Calculated properties

When rocksalt KF (001) (slab thickness = 5.3 Å) is calculated with PBE+D4, the ionization potential (IP) is 5.94 eV. In experiments on KF (Fm-3m), the ionisation energy is 10.44 eV (photoelectric threshold).